{"formula": "beta-gallium oxide", "case": "complex of the hydrogen interstitial and substitutional calcium on the gallium site, charge 0, at a 6-fold site of Ga, C1 symmetry, local vibrational mode: the 3rd highest of 3, a bend or wag of H across its bond to O", "xc": "r2SCAN", "proportion of the vibrational mode's kinetic energy localised on the hydrogen of the defect": 0.91, "fraction of the mode's kinetic energy on one O atom 1.00 Å from the defect H atom": 0.05}
{"formula": "zinc-blende Si₀.₅Ge₀.₅", "case": "complex of the oxygen interstitial and the fluorine interstitial, an ordered alloy, charge -1, Cs symmetry, local vibrational mode: the 5th highest of 7 found about its light atoms, in a phonon gap", "xc": "r2SCAN", "remark": "the defect has a further local mode, which wasn't calculated", "proportion of the vibrational mode's kinetic energy localised on the fluorine of the defect": 0.42, "fractional contribution to the mode kinetic energy from a Si neighbour 1.63 Å away from the O of the defect": 0.32, "mode KE fraction on one nearby Ge": 0.11, "fractional contribution to the mode kinetic energy from a Ge neighbour 1.81 Å away from the O of the defect": 0.03, "angle between ⟨110⟩ and the displacement of the defect F atom [degrees]": 18}
{"formula": "GaN (gallium nitride)", "case": "complex of a native nitrogen interstitial and substitutional silicon on the gallium site, charge 0, Cs symmetry, local vibrational mode: the 9th highest of 11, in a phonon gap", "xc": "r2SCAN", "proportion of the vibrational mode's kinetic energy localised on the silicon of the defect": 0.35, "fractional contribution to the mode's kinetic energy from the larger contributor of 2 nitrogen atoms 1.79 Å from the defect's silicon": 0.09, "fraction of the mode's kinetic energy on one N atom 1.77 Å from the defect Si atom": 0.09, "fractional contribution to the mode kinetic energy from a Ga neighbour 1.86 Å away from the N of the defect": 0.06, "proportion of the vibrational mode's kinetic energy localised on the nitrogen of the defect": 0.06, "mode kinetic energy fraction on N at 1.79 Å from the defect Si atom (lower value of 2 such neighbors)": 0.06}
{"formula": "α-alumina", "sg": "R3̄c", "case": "complex of a native oxygen interstitial and substitutional chlorine on the oxygen site, charge +1, C1 symmetry, local vibrational mode: the only one, mainly a stretch of O-O", "xc": "r2SCAN", "remark": "the structure may be metastable in r2SCAN", "proportion of the vibrational mode's kinetic energy localised on the oxygen of the defect": 0.49, "normalised kinetic energy distribution (KED) weight in the mode for a neighbouring O atom 1.42 Å away from the defect's O": 0.46, "fraction of the mode's kinetic energy on one Al atom 1.74 Å from the defect O atom": 0.03, "angle of the mode eigenvector to the crystallographic c axis at the defect's oxygen atom [degrees]": 84}
{"formula": "4H-silicon carbide", "case": "complex of the hydrogen interstitial and a native carbon interstitial, 4H polytype, charge 0, Cs symmetry, local vibrational mode: the 7th highest of 7, in a phonon gap", "xc": "r2SCAN", "proportion of the vibrational mode's kinetic energy localised on the hydrogen of the defect": 0.02, "angle of the mode eigenvector to the crystallographic c axis at the defect's carbon atom [degrees]": 19}
{"formula": "diamond cubic Si", "sg": "Fd-3m", "case": "In on Si's site next to interstitial O, charge 0, Cs symmetry, local vibrational mode: the highest of 2, an asymmetric Si-O-Si stretch", "xc": "r2SCAN", "proportion of the vibrational mode's kinetic energy localised on the oxygen of the defect": 0.79, "fractional contribution to the mode kinetic energy from a Si neighbour 1.62 Å away from the O of the defect": 0.12, "fractional contribution to the mode kinetic energy from a Si neighbour 1.63 Å away from the O of the defect": 0.09, "angle between ⟨111⟩ and the displacement of the defect O atom [degrees]": 6}
{"formula": "baddeleyite-type hafnium oxide", "case": "complex of the hydrogen interstitial and substitutional sulfur on the oxygen site, charge -1, at a 3-fold site of O, C1 symmetry, local vibrational mode: the highest of 3", "xc": "r2SCAN", "proportion of the vibrational mode's kinetic energy localised on the hydrogen of the defect": 0.98}
{"formula": "tetragonal rutile tin dioxide", "case": "substitutional carbon on the oxygen site, charge +2, C1 symmetry, local vibrational mode: the highest of 3, mainly a stretch of O-C", "xc": "r2SCAN", "proportion of the vibrational mode's kinetic energy localised on the carbon of the defect": 0.65, "fraction of the mode's kinetic energy on one O atom 1.27 Å from the defect C atom": 0.34, "angle of the mode eigenvector to the crystallographic c axis at the defect's carbon atom [degrees]": 83}
{"formula": "β-silicon nitride", "case": "complex of the hydrogen interstitial and substitutional titanium on the silicon site, charge -2, Cs symmetry, local vibrational mode: the 2nd highest of 7", "xc": "r2SCAN", "proportion of the vibrational mode's kinetic energy localised on the hydrogen of the defect": 0.92, "fractional contribution to the mode's kinetic energy from the larger contributor of 2 nitrogen atoms 2.14 Å from the defect's hydrogen": 0.03, "mode kinetic energy fraction on N at 2.14 Å from the defect H atom (lower value of 2 such neighbors)": 0.03, "angle of the mode eigenvector to the crystallographic c axis at the defect's hydrogen atom [degrees]": 1}
{"formula": "ordered Hf₀.₅Zr₀.₅O₂", "sg": "Pc", "case": "complex of the hydrogen interstitial and substitutional strontium on the hafnium site, polar orthorhombic phase, Hf and Zr in alternate (001) planes, charge -1, C1 symmetry, local vibrational mode: the 2nd highest of 2, a bend or wag of H across its bond to O", "xc": "r2SCAN", "proportion of the vibrational mode's kinetic energy localised on the hydrogen of the defect": 0.92, "fraction of the mode's kinetic energy on one O atom 0.97 Å from the defect H atom": 0.04}
{"formula": "Si2N2O", "sg": "Cmc21", "case": "N on O's site next to a vacancy of O, charge -1, Cs symmetry, local vibrational mode: the 2nd highest of 2, in a phonon gap", "xc": "r2SCAN", "remark": "the structure may be metastable in r2SCAN; may lie within the host's longitudinal optical band", "kinetic energy fraction of the mode localized on the larger contributor of the 2 Si neighbors at 1.62 Å from the defect N": 0.27, "lesser of the fractional contributions to the mode kinetic energy from the 2 Si neighbours 1.62 Å away from the N of the defect": 0.27, "proportion of the vibrational mode's kinetic energy localised on the nitrogen of the defect": 0.16}
{"formula": "Ge (germanium)", "case": "complex of the oxygen interstitial and the hydrogen interstitial, at the measured lattice, charge +1, C2 symmetry, local vibrational mode: the 2nd highest of 5, a bend or wag of H across its bond to O", "xc": "r2SCAN", "proportion of the vibrational mode's kinetic energy localised on the hydrogen of the defect": 0.93, "proportion of the vibrational mode's kinetic energy localised on the oxygen of the defect": 0.06, "angle between ⟨111⟩ and the displacement of the defect H atom [degrees]": 3}